Computed values

amorphous indium zinc oxide with an atomic In:Zn ratio of 1:1, Zn atom (bonded to 3 O; to 4 O without the defect; 1.70 Å from the defect) at an O vacancy (charge 0; the missing O was bonded to 1 In and 3 Zn; nearest metals In at 1.5 Å, Zn at 1.7 Å, Zn at 2.4 Å, Zn at 2.4 Å and In at 3.4 Å) by LAK on r2SCAN geometries (remark: such values missed their lab check; a learned potential made the glass) => ⁶⁷Zn quadrupolar coupling constant C_Q 12.7 MHz
TaI5* + AlCl2* -> TaI4* + AlCl2I* on Al-terminated Al3Ta (110) by optB88-vdW//rev-vdW-DF2 (remark: the same calculation in rev-vdW-DF2 missed its lab check; a lower minimum lies just before the saddle; the top lies below the separated reactants or products) => activation barrier from reactants adsorbed at infinite separation -0.15 eV
MnP-type PdSi (Pnma), axes b < a < c by r2SCAN + Boltzmann transport with electron-phonon scattering (remark: this method missed its lab check on Hall coefficients for a constant mean free path) => ordinary Hall coefficient R<sub>0</sub> at 295 K in a weak field parallel to a (negative for electron-like carriers) 0.300 ×10⁻¹⁰ m³/C, ordinary low-field Hall coefficient R<sub>H</sub> for B ∥ b at 295 K (negative for electrons) -3.11 ×10⁻¹⁰ m³/C, R<sub>H</sub> (ordinary, B → 0, B ∥ c, T = 295 K, negative if electron-like) 0.102 ×10⁻¹⁰ m³/C, ordinary ⟨R<sub>H</sub>⟩ (295 K, B → 0, orientation average) -0.901 ×10⁻¹⁰ m³/C, Hall mobility μ<sub>H</sub> limited by electron-phonon scattering (T = 295 K, from orientationally averaged quantities) 6.1 cm² V⁻¹ s⁻¹
4H-SiC (P63mc), B on C's site, on the quasi-cubic site of C, net spin 1 μB at charge 0 and 0 μB at charge -1 by r²SCAN (remark: this method missed its lab check) => trap level E<sub>t</sub> − E<sub>v</sub> (0/−1) 0.35 eV, trap depth E<sub>c</sub> − E<sub>t</sub> (0/−1) 2.26 eV; vs lab value: SiC (4H, P63mc): defect level above the valence band = 330 meV (for B, acceptor, average), defect level above the valence band = 0.3 eV (for B, acceptor)
gaseous FeO(OH), name: hydroxooxoiron by ωB97M-V without VV10//ωB97X-D3(BJ) (remark: not checked against measurements; a ground state's spin is unsure) => average static electronic dipole polarizability 5.84 Å³
the aqueous cleavage of the Si-C bond of Si(CH2SiH3)F2-CH2SiH3 (a cluster model of SiC or SiCO) by HF, 3 further explicit waters, etchant at 1 mol/L, associative path by ωB97M-V/C-PCM//B3LYP-D4 (remark: this method missed its lab check) => ΔG‡ at 25 °C (maximum rise in G from the reactants or any prior minimum) 163.8 kJ mol⁻¹, log10 of the per-bond transition state theory rate in s⁻¹ at 25 °C in 1 M etchant -15.9
one NH<sub>3</sub> molecule on free-standing single-layer graphene with one N-substituted nanopore (six C atoms of one ring removed, 6 edge C → N) by r2SCAN+rVV10 (remark: r2SCAN+rVV10 missed its lab check on the few such cases measured; one such state, which may not be the lowest) => energy relative to the free gas (dissociated and chemisorbed) 0.020 eV
amorphous SiO2 with 4.1 OH per nm², reaction O-H* + RuCp2 → O-Ru(C5H5)* + CpH (RuCp2 = bis(cyclopentadienyl)ruthenium) at a full inhibitor layer of butylphosphonic acid (bound by BuPO3H2 + OH* → PC4H10O3* + H2O; 3.4 per nm²), less one molecule per cell,, 1.45 nm² cell, gas at 10 Pa by transition-state theory on rev-vdW-DF2//r2SCAN+rVV10 (remark: not checked against measurements; an unconfirmed saddle; one patch of a glass that a learned potential made; the slab has a lower form; with estimated vibrations) => log k (base 10, k in s⁻¹) for the surface reaction from the adsorbed state at 250 °C -10.7
aqueous conversion of [Cu(C5H8NO2)(H2O)] (distorted T-shaped, singlet, ligand bound by 1 amine N and 1 carboxyl O) to [Cu(C5H8NO2)(H2O)2] (seesaw, singlet, ligand bound by 1 amine N and 1 carboxyl O), balanced by liquid water; ligand, in any protonation state: L-prolinate by r2SCAN-D4/SMD//B3LYP-D4 with no outer waters (remark: not checked against measurements) => standard free energy change ΔG° at 25 °C 14.2 kJ mol⁻¹
dissociative (e,2e) reaction of gas-phase SnCl<sub>2</sub>(NH<sub>3</sub>) leading to neutral SnCl(NH<sub>3</sub>) and the Cl⁺ ion by PBE0-D3(BJ)//ωB97X-D3(BJ) (remark: not checked against measurements) => thermochemical threshold at 0 K 17.11 eV
an isolated pair of neutral Rb and Au atoms, lowest electronic state found, spin-unrestricted by scalar-relativistic r2SCAN => expectation value of the S² operator with the atoms 1.4 Å apart 0.00, expectation value of the S² operator with the atoms 1.5 Å apart 0.00, expectation value of the S² operator with the atoms 1.6 Å apart 0.00, expectation value of the S² operator with the atoms 1.8 Å apart 0.00, expectation value of the S² operator with the atoms 2 Å apart 0.00, expectation value of the S² operator with the atoms 2.2 Å apart 0.00
Al in place of Hf paired with a vacancy of O at the 180° domain wall on (100) in polar orthorhombic (Pca21) Hf0.5Zr0.5O2, with the tetragonal pattern reversed and the polar layers in register, cations ordered in planes that alternate along c, charge +1, defect at (0, 0, 0) and (-0.25, -0.25, 0.25) of the non-polar parent's cell, 3-fold O site, one defect per 51 Å² of wall, wall moving with oxygen crossing the cation plane by HSE06 on r2SCAN+rVV10 geometries (remark: not checked against measurements; the wall slides freely from some places; a well on the path isn't counted; uncorrected for its images' field, which can attract the wall) => E<sub>a</sub> for domain-wall motion past the defect (overall, easy direction) 0.920 eV, overall activation energy for the domain wall to cross the defect, harder direction 1.079 eV
dissociative (e,2e) ionization of gas-phase HOCO to OH⁺ and neutral CO, parent molecule: hydroxyformyl radical by CCSD(T)//ωB97X-D3(BJ) (remark: not checked against measurements) => thermochemical threshold at 0 K 13.88 eV
HI(a) → H(a) + I(a) dissociation step on the Al-terminated Al<sub>3</sub>Ti(110) facet by harmonic transition-state theory on RPBE//rev-vdW-DF2 (remark: the saddle has no imaginary mode on a rigid slab) => log10 of the forward rate coefficient in s⁻¹ at 200 °C 12.0, log10 of the forward rate coefficient in s⁻¹ at 300 °C 12.0, log10 of the forward rate coefficient in s⁻¹ at 400 °C 12.0, log10 k<sub>b</sub> (s⁻¹ per site, unit coverages) at 300 °C 1.8, log10 of the fraction of gas-phase collisions with the surface that lead to reaction at 300 °C -2.9
clean Au(111), ordered monolayer of the phosphonic acid C8H19O3P (R-PO(OH)2 → RPO3H* + ½ H2, R = octyl), 3.92 molecules/nm², 2 per cell by rev-vdW-DF2 (remark: not checked against measurements; without the herringbone reconstruction) => energy change per molecule on reaction of the gas with the uncoated surface (negative if energy is released) -0.99 eV, ΔE<sub>rxn</sub> per unit area (vs uncoated surface + gas, negative if exothermic) -3.9 eV/nm², φ (uncoated substrate) 5.49 eV
Cl-terminated Si(111), reaction H(g) + Cl* → HCl(g) (abstraction by a radical) at a surface Si atom, 1.15 nm² simulation cell by rev-vdW-DF2//r2SCAN+rVV10 (remark: not checked against measurements) => adsorption energy prior to reaction, negative for binding -0.06 eV, E(separated products) − E(separated reactants) -0.52 eV, reaction energy to the adsorbed product state, referenced to the separated reactants, before desorption -0.78 eV, energy needed to release the adsorbed product into the gas phase 0.26 eV
gaseous Co(C2H4), name: (ethylene)cobalt by ωB97X-D3(BJ) (remark: a ground state's spin is unsure) => zero-point vibrational energy 1.423 eV, min. harmonic vib. freq. 345 cm⁻¹, ω<sub>max</sub> (harmonic) 3216 cm⁻¹
CH3CC adsorbed on Al/Ni-terminated NiAl(110) precovered with 12.8 Al per nm², 0.94 nm² cell by optB88-vdW//rev-vdW-DF2 (remark: the same calculation in rev-vdW-DF2 missed its lab check on clean surfaces) => formation energy (reference species: CH<sub>4</sub>(g), H<sub>2</sub>(g)) 3.74 eV, adsorption energy relative to that on the clean surface (positive = destabilized) 0.24 eV
amorphous indium zinc oxide with an atomic In:Zn ratio of 1:3, O atom (bonded to 1 In and 3 Zn; to 1 In and 4 Zn without the defect; 3.40 Å from the defect) at interstitial H (charge +1; as a hydroxyl; nearest metals Zn at 2.3 Å, Zn at 2.3 Å, Zn at 2.5 Å, Zn at 2.5 Å and In at 2.6 Å) by HSE06 on r2SCAN geometries (remark: such values missed their lab check; a learned potential made the glass) => ¹⁷O quadrupolar coupling constant C_Q -2.45 MHz
Mg and Zr co-doped wurtzite AlN (16.7% and 16.7% of cation sites, respectively), (0001) film, in-plane biaxial strain +3%, a single quasi-random Al<sub>32</sub>Mg<sub>8</sub>Zr<sub>8</sub>N<sub>48</sub> configuration by GGA-PBEsol (remark: the same calculation in r2SCAN+rVV10 missed its lab check) => electromechanical coupling coefficient k_t² 40.4 %
the aqueous cleavage of the Si-C bond of Si(OH)3-CH(SiH3)2 (a cluster model of SiC or SiCO) by water, 3 further explicit waters, in pure water, associative path by ωB97M-V/C-PCM//B3LYP-D4 (remark: this method missed its lab check) => ΔG‡ at 25 °C (maximum rise in G from the reactants or any prior minimum) 166.2 kJ mol⁻¹, log10 of the reaction rate per bond in 1/s from the Eyring equation for pure water at 25 °C -16.3
gas-phase reaction Si(GeH3)Cl3 → SiCl3 + GeH3 by a collision-limit estimate on r2SCAN-D4//PBE0-D3(BJ) (remark: not checked against measurements) => common logarithm of an upper bound on the high-pressure-limit rate constant in s⁻¹ at 200 °C -13.0, common logarithm of an upper bound on the high-pressure-limit rate constant in s⁻¹ at 300 °C -7.5, common logarithm of an upper bound on the high-pressure-limit rate constant in s⁻¹ at 400 °C -3.7
amorphous In-Ga-Zn oxide (In:Ga:Zn = 3:1:2), O atom (bonded to 1 In, 1 Ga and 2 Zn at 1.91 to 2.12 Å), defect-free, quenched sample 3 by r²SCAN (remark: such values missed their lab check; a learned potential made the glass) => ¹⁷O quadrupolar coupling constant C_Q 2.65 MHz, asymmetry parameter of the nuclear quadrupole interaction 0.53
bare Mo(110), reaction C2F3O* → CF3* + CO* at a full inhibitor layer of CF3COOH (bound by CF3COOH → C2OF3* + O* + ½ H2; 3.9 per nm²), 1.54 nm² cell by RPBE//r2SCAN+rVV10 (remark: r2SCAN+rVV10 missed its lab check on layers' densities and losses; the products may lie far above their lowest places) => energy of reaction to the adsorbed products 1.57 eV